First-principles data

r²SCAN+U run on LiFe2F6 (space group Cmmm, No. 65), element: Li finished: energy above hull after full Li removal = 181 meV per atom
r²SCAN+U run on Li3Co2(PO4)(P2O7) (space group P1, No. 1), element: Li finished: energy above hull after full Li removal = 89 meV per atom
r2SCAN run on Li2V(PO4)F2 (space group C2), element: Li finished: energy above hull after full Li removal = 82 meV per atom
r2SCAN run on LiCoVO4 (space group Imma, No. 74), element: Li finished: energy above hull after full Li removal = 56 meV per atom
r²SCAN+U run on LiMn2AsO6 (space group R3), element: Li finished: energy above hull after full Li removal = 78 meV per atom
r²SCAN+U run on LiMgVF7 (space group C2221), element: Li finished: energy above hull after full Li removal = 45 meV per atom
r²SCAN+U run on O3-LiCrO2, element: Li finished: energy above hull after full Li removal = 241 meV per atom
r²SCAN+U run on LiAlCr4O8 (space group F-43m, No. 216), element: Li finished: energy above hull after full Li removal = 99 meV per atom
r2SCAN run on Li2Ni3F12 (space group P312), element: Li finished: energy above hull after full Li removal = 39 meV per atom
r²SCAN+U run on LiMnF4 (space group P21/c, No. 14), element: Li finished: energy above hull after full Li removal = 43 meV per atom
r²SCAN+U run on LiNi2O4 (space group Imma, No. 74), element: Li finished: energy above hull after full Li removal = 139 meV per atom
r²SCAN+U run on LiCoPO4 (space group Pna21), element: Li finished: energy above hull after full Li removal = 68 meV per atom